Ta4PtNi (P4/mcc), (101) surface, 5.9 Å film by DFT-PBEsol => surface formation energy 2.85 J m-2
Ag4Al6Ca (P-6m2), Pd replacing Ag (PdAg) (9-fold site), substitution level 1/12 by DFT-r2SCAN => substitution energy -2.26 eV